First-principles data

aqueous [Ti(OH)4(H2O)]⁻ (trigonal bipyramidal, doublet) was studied in ωB97M-V/SMD//B3LYP-D4 with no outer waters, where its IAO charge on Ti equals 1.32 e, its mean IAO partial charge on the OH ligands equals -0.61 e, its net IAO charge on the coordinated water molecule equals 0.12 e, its q_IAO(most positive H) equals 0.427 e and its electron spin population at the titanium centre equals 0.97.
Within ωB97M-V/SMD//B3LYP-D4 with no outer waters, the dication [Ti(NO3)(OH)(H2O)4]²⁺ in water (pentagonal bipyramidal, singlet, ligand bound by 2 O; ligand, in any protonation state: nitrate) is found to have an IAO charge on Ti of 1.53 e, an IAO charge on the NO3 ligand of -0.45 e, a mean q_IAO per H₂O ligand of 0.25 e, a hydroxo ligand charge q(OH) from IAO population analysis of -0.08 e and a q_IAO(most positive H) of 0.458 e.
[TiO(C6H4O2)(OH)2]²⁻(aq) (distorted square pyramidal, singlet, ligand bound by 2 phenolic O; ligand, in any protonation state: catecholate) was studied in ωB97M-V/SMD//B3LYP-D4 with no outer waters, where its IAO charge on Ti equals 1.38 e, its intrinsic atomic orbital charge on the catecholate ligand equals -1.37 e, its mean IAO partial charge on the OH ligands equals -0.56 e, its IAO-derived charge on the oxo (=O) ligand equals -0.88 e and its q_IAO(most positive H) equals 0.378 e.
[Ti(NH3)(H2O)5]³⁺ dissolved in water (six-coordinate octahedral, total spin 1/2) was studied in ωB97M-V/SMD//B3LYP-D4 with no outer waters, where its IAO charge on Ti equals 1.52 e, its intrinsic atomic orbital charge on the ammonia ligand equals 0.27 e, its mean q_IAO per H₂O ligand equals 0.24 e, its q_IAO(most positive H) equals 0.455 e and its electron spin population at the titanium centre equals 0.99.